Q: What does PBEsol ΔSCF on r2SCAN+rVV10 geometries give for a surface Hf atom (bonded to 6 O, and to O of the adsorbate; 1.6 Å below the adsorbate-free surface's top heavy atom) beside intact adsorbed SiMe3(OEt) on hydroxylated monoclinic HfO2(-111), with 2.3 terminal OH and 2.3 bridging OH per nm² (coverage 0.76 per nm²) (remark: its lab check passed, but had no case like this; its calibration, in a metal, may not carry over; less sure for a transition metal in a compound)?
A: The Hf 4f7/2 core-level binding energy (CLBE, from the surface's pre-adsorption vacuum level, aligned to one measured peak) is 21.28 eV.